Calculated properties

formula; case; theory; remark; passivation reaction energy referenced to F2 molecules, with the Fermi level at mid-gap of amorphous InGaZnO4 (negative = exothermic) [eV]; passivation reaction energy with HF as source and 1/2 H2 as by-product, EF at mid-gap of amorphous InGaZnO4 (negative if exothermic) [eV]
C-for-O substitution with extra F near the interface of a-SiO2 capping a-InGaZnO4 (model 2); in the amorphous InGaZnO4, 4.0 Å away from interface 1; r2SCAN meta-GGA; "one site in one model; includes a wider rearrangement of the stack; an unsure charge correction; not checked against measurements"; -3.42; -0.60